Calculated properties

With DFT-PBE, we obtain for RuCo₅Ni (Cm, #8) (+1.2% [010] uniaxial strain) a magnetic moment per atom of 1.24 Bohr magnetons per atom.
With DFT (LDA), we obtain for VSnSe₄ (P2/m, #10) a magnetic moment per atom of 0.00 Bohr magnetons per atom.